First-principles data

At the r²SCAN+D4 level, NbS<sub>2</sub>Cl<sub>2</sub> [C2/m, No. 12] shows a bulk modulus of 27 GPa.
According to r²SCAN+rVV10, W<sub>2</sub>Te<sub>3</sub>Se [P3m1, No. 156] has a bulk modulus of 43 GPa.
According to r²SCAN+U, Cu3Al2W2O12 [Pn-3] has a bulk modulus of 230 GPa.
According to r2SCAN, AgTeO<sub>3</sub> [P2<sub>1</sub>/c, No. 14] has a bulk modulus of 59 GPa.